Computed values

Ge18Si23P in Cm, no. 8 | GGA-PBE (remark: doubtful) | highest spin magnetic moment among all atomic sites: 0.015 μ_B
Al4NiCuCo2Ru4 in C2/m, no. 12 | SevenNet-l3i5 (machine-learned potential) | arithmetic mean of the Voigt and Reuss shear moduli: 63.81 GPa | polycrystalline Young's modulus (Hill): 173.0 GPa | maximum zone-centre phonon frequency ω_max of the modelled cell: 361.2 cm-1 | ΔE_mix vs. Cmmm Ru2CoCuAl2 and Cmmm Ru2CoNiAl2: 3.850 meV atom⁻¹ | Poisson's ratio (Hill): 0.355 | polycrystalline P-wave velocity: 5.897 km/s